At the transition-state theory on rev-vdW-DF2//r²SCAN+rVV10 level, the reaction [C8H10O2Si]H* + RuO4 → [C8H10O2Si]ORuO2(OH)* at a full inhibitor layer of trimethoxy(phenyl)silane (bound by SiPh(OMe)3 + H* → SiC8H11O2* + CH4O; 2.1 per nm²) on a-SiO<sub>2</sub> with a surface OH coverage of 4.1 per nm² (1.45 nm² cell, gas at 10 Pa) (remark: not checked against measurements; one patch of a glass that a learned potential made; the slab has a lower form; with estimated vibrations) shows a Arrhenius activation energy of the reaction from the adsorbed state (250 °C) of 0.64 eV, a log10 of the rate constant of the reaction from the adsorbed state in s⁻¹ (250 °C) of 5.1, a log10 of the reverse rate constant in s⁻¹ (250 °C) of -2.2 and a log10 of the reaction probability per collision (250 °C) of -7.4.